r2SCAN+rVV10 gives Pd2SnSe3 [P-3m1] an average volume per atom of 20.8 Å³/atom.

r2SCAN+U predicts that Cu3(PO4)2 [P-1] has an incompressibility of 94 GPa.

Boltzmann equation in r2SCAN+rVV10 gives Cu2ZnSnTe2Se2 [C2] a fractional contribution of intermode tunnelling to κ_ph at T = 300 K from the phonon Boltzmann equation in r2SCAN of 1.49 % and a mean phonon Γ/ω at 300 K (r2SCAN BTE) of 1.88 %.

HSE06, with r2SCAN's spin-orbit correction predicts that LaOBr [P4/nmm] has a calculated energy gap of the photodiode's absorbing layer of 5.16 eV.